Task: estimate the r2SCAN result for a neutral N vacancy in Li7Sr2CuN4 (Imm2).
Answer: net magnetic moment of the vacancy supercell relative to the pristine supercell 0.00 Bohr magnetons